Simulation summary

the CeGeTi(001) surface (#129) (15.5 Å thick) was studied in GGA-PBEsol, where its magnetic moment per atom equals 0.1 Bohr magnetons per atom. Within rigid-ion Morse (force field), GeO6Si2 (#5) is found to have a B_0 of 28 GPa. CuOS2Sr2 (#71) was studied in vdW-DF-C09, where its volume equals 20 Å3/atom. Within HSE, In2Sc9Zr (#123) is found to have a density of states within about 0.4 eV of the Fermi energy of 0.945 states/eV per atom. Within HSE, Ag4CaP2 (#65) is found to have a heat of formation of -0.3 eV/atom. Within r²SCAN, a neutral vacant Al site in Al3Ga2SnSr5 (#187) (33 atoms per supercell) is found to have a density of states within about 0.4 eV of the Fermi energy of 0.321 states/eV per atom. Within GGA-PBEsol, a substitutional Be impurity at the Fe site in FeIr3 (#123) (1 out of 8) is found to have a ΔE_sub of 0.2 eV. Within PET-OMAD-S (machine-learned potential), the MoTi2(001) surface (#139) (14.1 Å thick) is found to have an E_surf of 1.4 J/m2. Within GGA-PBEsol, F4Nb3O8Ta (#25) is found to have an excess enthalpy over a mechanical mixture of Imma TaO2F and Imma NbO2F of -0.891 meV per atom. Within r²SCAN+rVV10, a substitutional Cl impurity at the S site (next to 2 Hf and 1 Zr) in a sheet of HfS6TiZr (5.56% Cl substitution) is found to have a M_tot per cell of 1 μ_B and a highest spin moment of any atom of 0.245 μ_B. the trirutile zinc tantalate(001) surface (18.3 Å thick) was studied in HSE, where its electron affinity equals 4.1 eV. Within r²SCAN, the GaIrY(001) surface (#62) (11.5 Å thick) is found to have an average distance from each atom to its closest neighbor of 2.628 Å, a film thickness measured between the outermost atomic centers of 10.40 Å and a shortest interatomic contact of 2.524 Å. The (0001) surface of Mg3Zr4 (P63/m) (12.4 Å film) was studied in HSE (remark: doubtful: it includes the strain energy of another functional's geometry), where its E_surf equals 1.4 J/m2. the Pd3Pt(11-20) surface (#187) (4.1 Å thick) was studied in r²SCAN, where its work function equals 4.8 eV. Within PBEsol+DMFT, a neutral vacant S site (next to 3 Cr and 1 Zn) in Cr4MnS8Zn (#216) (28 atoms per supercell) is found to have a long-time d-shell moment in the paramagnet (maximum over sites) of 4.691 μ_B and a largest instantaneous d-shell magnetic moment of 4.726 μ_B. AlInLa2Pd4 (#164) was studied in r²SCAN, where its a-axis lattice constant equals 4.555 Å, its c lattice constant equals 9.556 Å, its theoretical density equals 8.173 g/cm³, its average distance from each atom to its closest neighbor equals 2.786 Å and its shortest interatomic contact equals 2.703 Å.